DFT results

Q: What does PBEsol give for CsLi3Ta4Se12 (space group Im-3)?
A: The frequency of the lowest Γ-point optical mode (negative values denote imaginary frequencies) is -139.1 cm-1, the 589 nm reflectivity is 53.39 %, the optical constant n at 589 nm is 3.229, the imaginary part of the refractive index at 589 nm is 3.135, the optical constant n at 193 nm is 2.142 and the imaginary part of the refractive index at 193 nm is 1.351.

Task: estimate the PET-OMat-S (machine-learned potential) result for Pb2VO4 (space group I4/mmm).
Answer: frequency of the lowest Γ-point optical mode (negative values denote imaginary frequencies) -75.16 cm-1

Q: What does PET-OMat-S (machine-learned potential) give for NbCu4 (space group R-3m)?
A: The frequency of the lowest Γ-point optical mode (negative values denote imaginary frequencies) is 67.89 cm-1.

Task: estimate the BEEF-vdW result for ZrMnRhGe (space group F-43m).
Answer: frequency of the lowest Γ-point optical mode (negative values denote imaginary frequencies) 172.8 cm-1

Task: estimate the PET-OMAD-S (machine-learned potential) result for In5AlN3As3 (space group P3m1).
Answer: frequency of the lowest Γ-point optical mode (negative values denote imaginary frequencies) 26.90 cm-1

Q: What does vdW-DF3-opt1 give for RbInAsH (space group P63mc)?
A: The frequency of the lowest Γ-point optical mode (negative values denote imaginary frequencies) is 41.71 cm-1.

Task: estimate the MACE-MPA-0 (machine-learned potential) result for Cd2GeS4 (space group I-42m).
Answer: frequency of the lowest Γ-point optical mode (negative values denote imaginary frequencies) 51.36 cm-1

Task: estimate the PBEsol result for SrSn2NiF8 (space group P2/m).
Answer: frequency of the lowest Γ-point optical mode (negative values denote imaginary frequencies) -144.4 cm-1

Task: estimate the HSE06+D3(BJ) result for C2H5Cl (space group P2_1/c) (at 3 GPa).
Answer: frequency of the lowest Γ-point optical mode (negative values denote imaginary frequencies) 46.94 cm-1

Q: What does r2SCAN give for CrAu2 (space group Pnma) (remark: not the ground state)?
A: The frequency of the lowest Γ-point optical mode (negative values denote imaginary frequencies) is 48.26 cm-1.

Task: estimate the PET-OMAD-S (machine-learned potential) result for In2BAl5N8 (space group Cm).
Answer: frequency of the lowest Γ-point optical mode (negative values denote imaginary frequencies) -292.1 cm-1

Q: What does r2SCAN give for KInSe2 (space group R-3m)?
A: The frequency of the lowest Γ-point optical mode (negative values denote imaginary frequencies) is 91.61 cm-1.

Q: What does PET-OMat-S (machine-learned potential) give for LiSc4Ru2 (space group R-3m)?
A: The frequency of the lowest Γ-point optical mode (negative values denote imaginary frequencies) is 94.08 cm-1.

Q: What does PET-OMat-S (machine-learned potential) give for Sc5Co (space group C2/m)?
A: The frequency of the lowest Γ-point optical mode (negative values denote imaginary frequencies) is 101.3 cm-1.

Task: estimate the PBEsol result for NaScSn2O6 (space group R3).
Answer: frequency of the lowest Γ-point optical mode (negative values denote imaginary frequencies) 152.7 cm-1, average ε_∞ 4.415, directionally averaged long-wavelength refractive index 2.101 and extraordinary minus ordinary refractive index -0.035

Q: What does PBEsol give for CoFeAs (space group F-43m)?
A: The frequency of the lowest Γ-point optical mode (negative values denote imaginary frequencies) is 239.3 cm-1.

Q: What does GFN1-xTB (tight binding) give for HfTi3Se8 (space group C2/m) (remark: doubtful: it relaxed to a cell whose proportions differ from the given one's by over 8%)?
A: The frequency of the lowest Γ-point optical mode (negative values denote imaginary frequencies) is 65.37 cm-1.

Task: estimate the PBEsol result for Co2Pt2Ni3Al7 (space group P4/mmm).
Answer: frequency of the lowest Γ-point optical mode (negative values denote imaginary frequencies) 47.26 cm-1

Task: estimate the PBEsol result for MoP (molybdenum phosphide) (space group P6_3/mmc) (+2% biaxial strain in the (0001) plane).
Answer: frequency of the lowest Γ-point optical mode (negative values denote imaginary frequencies) 174.7 cm-1

Task: estimate the PBEsol result for CsCuTlBi (space group R3m).
Answer: frequency of the lowest Γ-point optical mode (negative values denote imaginary frequencies) 47.53 cm-1

Task: estimate the MACE-MPA-0 (machine-learned potential) result for TaVCo (space group P4/nbm).
Answer: frequency of the lowest Γ-point optical mode (negative values denote imaginary frequencies) 54.37 cm-1

Q: What does PET-MAD-S 1.6 (machine-learned potential) give for YZnIn (space group Imm2)?
A: The frequency of the lowest Γ-point optical mode (negative values denote imaginary frequencies) is 51.57 cm-1.

Q: What does r2SCAN+D4 give for UBi2O6 (space group P-3m1) (+3% biaxial strain in the (0001) plane)?
A: The frequency of the lowest Γ-point optical mode (negative values denote imaginary frequencies) is 59.09 cm-1, the average ε_∞ is 7.024, the directionally averaged long-wavelength refractive index is 2.650 and the extraordinary minus ordinary refractive index is -0.080.

Q: What does PET-OMat-S (machine-learned potential) give for MgCoMn2B (space group P4/mmm)?
A: The frequency of the lowest Γ-point optical mode (negative values denote imaginary frequencies) is 38.97 cm-1.